Computed values

According to r2SCAN+rVV10, PtLaPO (space group P21/m, monoclinic) has an E_form of -2.08 eV per atom.
At the HSE06 level, WVBa2O6 (space group Fm-3m, cubic) shows a computed smallest direct gap of 1.71 eV and a density ρ of 7.58 g/cm^3.
At the r2SCAN+rVV10 level, MoBi2O5 (space group P-1, triclinic) shows a magnetic moment per atom of 0.00 Bohr magnetons per atom.
According to PBEsol, Zn3Cu8Ti4Sc (space group Pm-3m, cubic) has an E_form of -0.12 eV per atom.
According to r2SCAN, Al3C2N (space group P2/m) has a density ρ of 2.97 g/cm^3, an energy relative to competing phases of 101 meV per atom and an E_coh of 5.70 eV per atom.
According to r2SCAN, CuLa2SrO5 (space group P4/mbm, tetragonal) (remark: the magnetic order is undecided) has a magnetic moment per atom of 0.00 Bohr magnetons per atom.
At the r2SCAN level, Cr5Ge (space group P42/mmc, tetragonal) shows a site magnetic moment (max.) of 1.81 Bohr magnetons, a magnetization of 0.00 T, a magnitude of the spin polarization at the Fermi level of 0.00 % and a ferromagnetic stabilization energy relative to the lowest competing magnetic order of -24 meV per magnetic atom.
At the r2SCAN+U level, FeLi2F4 (space group P4/mmm, tetragonal) shows an E_form of -2.72 eV per atom.